DFT results

antiparallel bilayer of H-WTe2 on SnS2 with its upper layer shifted 7/12 of the cell's long diagonal from AbC CbC stacking, sites lettered from the bottom, anions in capitals, strained to a common lattice, AbC AcA is at 1/3 / r²SCAN+rVV10 (remark: not checked against measurements; rough, as the gap is nearly or fully closed) / energy relative to AbC AcA stacking: 29.83 meV per unit cell / van der Waals gap (distance between facing atomic planes): 3.447 Å / potential step ΔV (upper minus lower vacuum): 186.9 mV